- Ga2CO (space group No. 115): DFT-r2SCAN lowest optical-branch frequency at the BZ center (negative for an imaginary mode) 176.0 cm⁻¹, mean phonon thermal conductivity κ_ph at a temperature of 300 K 28.36 W/mK, phonon thermal conductivity κ_ph in the plane normal to c at 300 K 32.12 W/mK, lattice contribution to the c-axis thermal conductivity at 300 K 20.86 W/mK, average lattice thermal conductivity of the isotopically pure crystal at 300 K 29.06 W/mK
- FeSi-type RuSi, -2% equibiaxial strain in (111): DFT-PBEsol lowest optical-branch frequency at the BZ center (negative for an imaginary mode) 166.7 cm⁻¹